Computed values

Crystal  Symmetry  System  Theory  Remark  Result
A15 Nb<sub>3</sub>Al  -  Mg at the Nb position, 1 out of 24  r2SCAN  -  density of states within about 0.4 eV of the Fermi energy 0.982 states/eV per atom
NaLi2AgI4  Aem2  -  HSE06  -  computed electronic band gap 4.01 eV
TaSn<sub>3</sub>Te<sub>6</sub>Se<sub>2</sub>  Pm  -  r2SCAN+rVV10  doubtful  power reflection coefficient at 589 nm 35.07 %; n at 589 nm 2.928
LaYFe<sub>2</sub>CGe<sub>2</sub>  Cm  neutral Ge monovacancy (site 1 of 2), 28-atom host supercell  PBEsol  -  density of states within about 0.4 eV of the Fermi energy 0.660 states/eV per atom; spin polarisation of the electronic states near the Fermi level -7.06 %; total spin magnetic moment of the cell 1.814 μB; largest single-site spin moment (m<sub>max</sub>) 1.269 μB
ZnSnPSb  I2<sub>1</sub>2<sub>1</sub>2<sub>1</sub>  In at the Sn position, 1 out of 8  r2SCAN  -  ΔE<sub>sub</sub> -0.23 eV
MgCd<sub>2</sub>SnO<sub>4</sub>  Amm2  -  HSE06+D3(BJ)  -  computed energy of the lowest unoccupied state relative to the highest occupied state 1.260 eV
WCo2Al  P4/mmm  (110) surface, 3.8 Å film  r2SCAN  -  density of states within about 0.2 eV of the Fermi energy 0.974 states/eV per atom
CmPd<sub>3</sub>  -  film with its surfaces parallel to the (111) planes, with a thickness of about 7 Å  LDA  not the ground state  workfunction 4.35 eV
Cu2HgGeSe2Te2  Fmm2  -  SevenNet-l3i5 (machine-learned potential)  -  E<sub>form</sub> -0.18 eV/atom
PdAu<sub>2</sub>Sn<sub>4</sub>(010) surface  C2/m  4.2 Å slab  r2SCAN+SOC  -  density of states within about 0.2 eV of the Fermi energy 0.534 states/eV per atom
ScPd7As2  I4/mmm  (100) surface, 8.0 Å film  PET-OMat-S (machine-learned potential)  -  surface formation energy 1.16 J/m^2
Ag<sub>4</sub>SbAs<sub>3</sub>Se<sub>4</sub>  Pm  -  r2SCAN  -  power reflection coefficient at 589 nm 33.79 %; n at 589 nm 3.441; k (589 nm) 1.032; n at 193 nm 1.990; k (193 nm) 1.525
AgHg2BS4  Pmn21  Cl substituting for S (site 3 of 3), 1 in 16  PBEsol  -  ΔE<sub>sub</sub> 0.52 eV
WPd12In3  P4/mmm  neutral Pd vacancy (site 5 of 5), 32-atom cell  r2SCAN  -  average outward displacement of the defect's nearest neighbors -0.030 angstrom; displacement d<sub>max</sub> of the most displaced host atom 0.101 angstrom
In<sub>5</sub>Ga<sub>2</sub>P<sub>2</sub>As<sub>5</sub>  Imm2  neutral Ga monovacancy, 28-atom cell, chemical potentials of the pure elements  LDA  -  formation enthalpy 3.46 eV
Nb<sub>2</sub>MoN<sub>3</sub>  P-6m2  F at the N position (site 2 of 3), 1 out of 24  HSE06  doubtful: the cells may differ in a second way, such as a distortion that only some of them made, so their differences needn't come from the stated change  density of states within about 0.4 eV of the Fermi energy 0.356 states/eV per atom
Ba<sub>2</sub>Au<sub>5</sub>As<sub>3</sub>  P-4m2  neutral antisite Au on the Ba sublattice, 30-atom cell, chemical potentials of the pure elements  PBEsol  -  formation enthalpy 3.51 eV
NiBi<sub>2</sub>PtO<sub>6</sub>  R3  neutral O monovacancy (3-fold site), 30-atom host supercell  PBEsol+DMFT  -  maximum PM-phase persistent d-shell moment 1.855 μB; maximum instantaneous local moment of a d shell 1.903 μB
Ti2SiAs3  P-4m2  Hf substituting for Ti, 1 in 8  PBEsol  -  density of states within about 0.4 eV of the Fermi energy 0.328 states/eV per atom
TaFe<sub>2</sub>Pt  I-4m2  Au at the Fe position (site 1 of 2), 1 out of 18  PBEsol  -  density of states within about 0.4 eV of the Fermi energy 0.845 states/eV per atom; spin polarisation of the electronic states near the Fermi level -48.55 %; total spin magnetic moment of the cell 30.42 μB; largest single-site spin moment (m<sub>max</sub>) 2.124 μB
α-CsReO<sub>4</sub>(001) surface  I4<sub>1</sub>/amd  11.0 Å slab  r2SCAN  -  electron affinity 3.20 eV
SrZn<sub>2</sub>  P6/mmm  Ag at the Zn position, 1 out of 24  r2SCAN  -  ΔE<sub>sub</sub> -0.03 eV
InGa2Te3  Cm  -  PBEsol+D3  -  electron band mass 0.15 m_e
Mg<sub>2</sub>SiO<sub>4</sub>(010) surface  Fddd  4.7 Å slab  PBEsol  -  valence band maximum below the vacuum level 7.19 eV
Y<sub>7</sub>Co<sub>2</sub>Te<sub>2</sub>  Imm2  Se at the Te position (8-fold site), 1 out of 6  r2SCAN  -  ΔE<sub>sub</sub> -0.65 eV
BaLa<sub>3</sub>In<sub>2</sub>  Pmc2<sub>1</sub>  Sn at the In position (10-fold site), 1 out of 8  r2SCAN  -  unit-cell parameter a 5.689 angstrom; unit cell dimension b 10.01 angstrom; length of lattice vector c 7.302 angstrom; ⟨d⟩ from the doped site to its 10 NNs 3.523 angstrom; ΔV<sub>atom</sub>/V<sub>atom</sub> -0.471 %
rock salt SrO  -  Bi at the Sr position, 1 out of 16  SevenNet-l3i5 (machine-learned potential)  -  ΔE<sub>sub</sub> 4.23 eV
Ge<sub>2</sub>SeTe  Pmc2<sub>1</sub>  two-dimensional crystal, 2L  SCAN  doubtful: the cells may differ in a second way, such as a distortion that only some of them made, so their differences needn't come from the stated change  valence band maximum below the vacuum level 4.39 eV
LaRhIn<sub>2</sub>(001) surface  Cmcm  11.9 Å slab  HSE06  -  density of states within about 0.2 eV of the Fermi energy 0.525 states/eV per atom
Y<sub>5</sub>NiAu<sub>4</sub>(101) surface  P4/mmm  10.3 Å slab  HISS  -  density of states within about 0.2 eV of the Fermi energy 0.478 states/eV per atom
La<sub>2</sub>AgGa<sub>2</sub>(100) surface  P4/mbm  7.1 Å slab  r2SCAN  -  computed electronic band gap 0.00 eV
Sc<sub>4</sub>RuRh<sub>2</sub>Sn  R-3m  -  r2SCAN  -  density of states within about 0.4 eV of the Fermi energy 0.458 states/eV per atom